Formula	Space group	Theory	Result
Mg$_6$NiCu	Amm2	r²SCAN	volume per atom 18.1 Å³/atom
RbAuUTeSe$_2$	Cmcm	r2SCAN+rVV10	energy separation to the next valence band of the same spin 0.09 eV
BiCmI$_6$	C2	r2SCAN+rVV10 shifted to the HSE06 gap	n$_∞$ 2.28; electronic dielectric constant 5.20; index of refraction at 589 nm 2.42; Δn(λ → ∞) 0.035; Δn at 589 nm 0.045; V$_d$ 12
Pd$_3$BiSb$_2$	Cmcm	r²SCAN	width of the hyperbolic region 0.00 eV; average interband ε₂ between 800 and 2500 nm 49